Ra2SbI (R-3m)
functional: r2SCAN+rVV10
ab-plane effective electron mass: 0.43 m₀
effective mass of electrons along the crystallographic c axis: 0.41 m₀

Na2ThSnSe4 (P2/m)
functional: r2SCAN+rVV10
m$_e$* along b: 0.65 m₀
electron m* at 3° relative to [101]: 0.70 m₀
conduction-band effective mass along the [10$\bar{1}$] axis: 6.5 m₀

monoclinic UTl$_2$KCl$_8$ (P2/m)
functional: r2SCAN+rVV10
electron m* at 8° relative to [10$\bar{1}$]: 13 m₀
conduction-band effective mass 23° off the bc-plane normal: 15 m₀

monoclinic CuSeO$_3$ (C2/m)
functional: r2SCAN+rVV10
electron effective mass m$_e$* at 19° from c: 2.1 m₀
m$_e$* along b: 6.1 m₀
conduction-band effective mass 19° off the bc-plane normal: 11 m₀

tetragonal FeAs$_2$O$_4$ (P4$_2$/mbc)
functional: r2SCAN+U
ab-plane effective electron mass: 1.2 m₀
effective mass of electrons along the crystallographic c axis: 0.86 m₀

hexagonal Ta$_7$Cu$_3$O$_{19}$ (P6$_3$/m)
functional: DFT (r2SCAN)
ab-plane effective electron mass: 1.1 m₀
effective mass of electrons along the crystallographic c axis: 0.47 m₀

orthorhombic OsCl$_3$F (Pmma)
functional: r2SCAN+rVV10
m$_e$*[100]: 2.6 m₀
effective mass of electrons along the crystallographic c axis: 3.9 m₀
m$_e$* along b: 4.6 m₀

rhombohedral Sc$_3$PdO$_6$ (R$\bar{3}$)
functional: DFT (r2SCAN)
ab-plane effective electron mass: 11 m₀
effective mass of electrons along the crystallographic c axis: 15 m₀